Computed values

CoNiSi4 (P4/mmm), dilute V solute by r2SCAN → heat of solution of vanadium on the cobalt sublattice 1.39 eV, enthalpy of solution of V substituting for Co at the solubility limit 2.78 eV, volume change per V atom substituting for Co 10.8 Å3